Re2C [P63/mmc], neutral H interstitial, 24-atom cell, C-rich
functional: DFT-r2SCAN
formation energy: 0.7 eV

ordered Ta0.25Nb0.75N [No. 187], neutral point defect H_{i}, 24-atom cell, from the pure elements
functional: DFT-PBE
remark: doubtful: it includes the strain energy of another functional's geometry
formation energy: 1.0 eV

Ga5AlSb6 [P2], neutral Ga vacancy (site 3 of 3), 24-atom cell, from the pure elements
functional: DFT-PBE
remark: doubtful: it includes the strain energy of another functional's geometry
formation energy: 1.7 eV

SbTaS2Se2 [P-6m2], neutral S-on-Se antisite, 24-atom cell, from the pure elements
functional: PBE+D3(BJ)
formation energy: -0.5 eV

TaC [No. 139], neutral point defect N_{i}, under -2% of biaxial strain in the (001) plane, 32-atom cell, from the pure elements
functional: MACE-MPA-0 (machine-learned potential)
formation energy: 3.3 eV

Ti8N5 [No. 115], neutral point defect C_{i}, 26-atom cell, Ti-rich
functional: DFT-r2SCAN
formation energy: -2.0 eV

SnGe4SeTe4 [Cm], neutral Te-on-Ge antisite (site 3 of 4), 30-atom cell, from the pure elements
functional: TPSS
remark: doubtful: it includes the strain energy of another functional's geometry
formation energy: 1.3 eV

KNiPS4 [P42/mnm], neutral Ni vacancy (site 2 of 2), 28-atom cell, from the pure elements
functional: DFT-r2SCAN
formation energy: 2.3 eV

cubic BaMoO3, neutral point defect V_{Mo}, 35-atom cell, from the pure elements
functional: PET-MAD-S 1.6 (machine-learned potential)
formation energy: 0.6 eV

ordered GaP0.8As0.2 [No. 8], neutral point defect V_{P} (site 4 of 4), 30-atom cell, from the pure elements
functional: DFT-PBE
remark: doubtful: it includes the strain energy of another functional's geometry
formation energy: 3.2 eV

Mg5ZnO6 [No. 65], neutral point defect V_{O} (site 4 of 4), 24-atom cell, from the pure elements
functional: DFT-r2SCAN
formation energy: 6.2 eV

Ga4B2P5Sb [No. 156], neutral point defect V_{Ga} (site 1 of 4), 36-atom cell, from the pure elements
functional: DFT-PBE
formation energy: 2.0 eV

ZrPtSi [Pnma], neutral Si-on-Pt antisite, 24-atom cell, from the pure elements
functional: PET-OMat-S+D3(BJ) (machine-learned potential)
formation energy: 1.8 eV

half-Heusler MgCuBi [F-43m], neutral Mg vacancy, 24-atom cell, from the pure elements
functional: PET-OMat-S (machine-learned potential)
formation energy: 0.9 eV

Ti4CN3 [Cmmm], neutral Ti vacancy (next to 1 C and 5 N), 32-atom cell, from the pure elements
functional: DFT-r2SCAN
formation energy: 4.0 eV

ordered AlAs0.5Sb0.5 [No. 115], neutral point defect Sb_{As}, 32-atom cell, from the pure elements
functional: PET-OMat-S (machine-learned potential)
formation energy: 0.7 eV